Q: What does hybrid DFT (HSE06) give for a (111)-oriented In3Sn surface (space group Pm-3m, cubic) (10.8 Å film) (remark: doubtful: it includes the strain energy of another functional's geometry)?
A: The surface energy is 0.38 J/m2.

Q: What does r²SCAN+D3(BJ) give for V8Au2AlSiB4 (space group Imm2, orthorhombic)?
A: The volume is 12.2 Å³/atom.

Task: estimate the DFT (r2SCAN) result for a (100)-oriented In2TiO3 surface (space group Pnma, orthorhombic) (12.0 Å film).
Answer: computed band gap 1.34 eV

Q: What does DFT (PBEsol) give for a neutral Ta vacancy in TiTa2Ru6Al3 (space group P-3m1) (36-atom cell)?
A: The density of states within about 0.4 eV of the Fermi level is 0.654 states/eV per atom.

Task: estimate the DFT (r2SCAN) result for a (11-20)-oriented Sc2AsTe surface (space group P63/mmc, hexagonal) (5.9 Å film).
Answer: work function 3.80 eV

Task: estimate the DFT (r2SCAN) result for a (010)-oriented ScRh6Ga5 surface (space group Cmmm, orthorhombic) (19.2 Å film).
Answer: density of states within about 0.2 eV of the Fermi level 0.322 states/eV per atom

Task: estimate the r²SCAN+rVV10 result for a neutral Pb-on-Te antisite in Pb4SSe2Te (space group P2/m) (32-atom cell, from the pure elements).
Answer: defect formation energy 2.61 eV

Q: What does mBEEF give for Pt substituting for Ag in La6AuAg (space group C2/m) (1 in 4)?
A: The substitution energy is -2.02 eV.

Q: What does PET-OMAD-S (machine-learned potential) give for a neutral Al-on-Ag antisite (next to 6 Ag, 1 Al and 7 Mg) in Mg3Ag4Al (space group R-3m) (32-atom cell, from the pure elements)?
A: The defect formation energy is 0.69 eV.

Task: estimate the r²SCAN+SOC result for GaSn2Bi (space group I-42d, tetragonal).
Answer: energy of formation 0.05 eV/atom

Task: estimate the mBEEF result for the Ag_{Sb}^× defect in Ag4BiSb (space group F-43m, cubic) (48-atom cell).
Answer: density of states within about 0.4 eV of the Fermi level 0.386 states/eV per atom

Task: estimate the DFT (LDA) result for Sr4P2ClBr (space group P2/m, monoclinic) (remark: doubtful: it includes the strain energy of another functional's geometry).
Answer: energy of formation -1.75 eV/atom